According to MACE-MPA-0 (machine-learned potential), Ta3NbTi2C6 (C2) (at 5 GPa) has a volume of 10.7 Å³/atom.